DFT results

crystal & case & theory & remark & direct non-radiative multiphonon capture cross-section for holes at 150 K, defect initially in charge state -2 [cm²] & direct non-radiative multiphonon capture cross-section for holes at 450 K, defect initially in charge state -2 [cm²] & C$_p$ (300 K, direct multiphonon capture, defect charge q = -2 before capture) [cm³/s] & apparent activation energy E$_σ$ for hole capture at charge -2, from the cross-section near 300 K [eV] \\
\hline
GaN & $\mathrm{In_{Ga}}$–$\mathrm{V_{Ga}}$ center, total magnetic moment 2 μB for q = -1 and 1 μB for q = -2, metastable configuration at q = -2 & HSE06 + one-dimensional multiphonon theory & the carrier changes its orbital on the way; from an extrapolated curve; other routes probably dominate; such values missed their lab check badly, and real capture can be far faster & 6.7e-22 & 7.6e-21 & 1.6e-14 & 0.07 \\